AM05 predicts that ZrW2NbC4 (space group C2/m) has an average DOS within approximately ±0.2 eV of the Fermi level of 0.269 states/eV per atom. GGA-PBEsol predicts that lanthanum lutetium scandium selenide (LaLuSc<sub>2</sub>Se<sub>6</sub>) (space group P3m1) (ε = -4.5% along [1-100], all other strain components zero) has a hole eff. mass (directional harmonic avg.) of 0.254 m_e, a strain energy E<sub>s</sub> of 13.00 meV per atom and a σ<sub>uniaxial</sub> (tensile > 0) of -3.793 GPa. AM05 gives MgY<sub>2</sub>Ag intermetallic (space group P4mm) (remark: doubtful: it includes the strain energy of another functional's geometry) an E − E(P4/mmm) of 77.68 meV per atom. PET-OMAD-S (machine-learned potential) predicts that delafossite CoPdO<sub>2</sub> has an average volume per atom of 10 Å^3/atom. r²SCAN+D3(BJ) predicts that Bi2OSe2 (space group P4/nmm) (at 2 GPa) has a hole eff. mass (directional harmonic avg.) of 0.171 m_e. SevenNet-0 (machine-learned potential) predicts that Y2Pt4ZnPb3 (space group P-4m2) has a wavenumber of the lowest-lying optical phonon at the Brillouin zone centre (negative if imaginary) of -40.28 cm⁻¹. TPSS predicts that MnZn (space group P4/mmm) has a calculated band gap of 0.0 eV. TM predicts that tantalum boride (TaB<sub>3</sub>) (space group R-3m) has an average volume per atom of 9 Å^3/atom. PET-OMat-S (machine-learned potential) gives SnGeSe<sub>2</sub> (space group R-3m) (uniaxially strained by +1% along [11-20]) a strain energy E<sub>s</sub> of 0.390 meV per atom and a σ<sub>uniaxial</sub> (tensile > 0) of 0.490 GPa. PET-OMat-S (machine-learned potential) gives Ni2CuGa (space group P4/mmm) a formation energy per atom of -0.3 eV atom⁻¹. HSE predicts that Be<sub>4</sub>CdSSe<sub>4</sub> (space group R3m) has a formation energy per atom of -0.8 eV atom⁻¹. r²SCAN gives Lu4AsTe3 (space group Cmmm) a formation energy per atom of -1.4 eV atom⁻¹.